Within LDA, P$_{C}$ (site 3 of 5) in Ti$_2$NbTa$_2$C$_5$ (R3m, No. 160) (20% P substitution) is found to have an electronic density of states near the Fermi level (within about 0.4 eV) of 0.433 states/eV per atom.
Ba$_3$PbS$_2$O$_{10}$ (Cm, No. 8) was studied in PBEsol, where its electron effective mass m* equals 1.39 mₑ.